r²SCAN predicts that B trapped at a vacancy of Ti in TiSi (Pnma) (remark: not checked against measurements) has a log₁₀(N_vac/N_host) for a trapped B fraction of 0.5 at T = 100 °C of -15.8, a log₁₀(N_vac/N_host) for a trapped B fraction of 0.5 at T = 400 °C of -9.0 and a log₁₀(N_vac/N_host) for a trapped B fraction of 0.5 at T = 800 °C of -5.8.